DFT results

YCoGa (P-62m), (10-10) surface, 6.0 Å film by HSE12s (remark: doubtful: it includes the strain energy of another functional's geometry) → γ_surf 1.46 J/m²
Li2TeS3 (P21/c), (001) surface, 7.7 Å film by SG4 (remark: doubtful: it includes the strain energy of another functional's geometry) → γ_surf 0.24 J/m²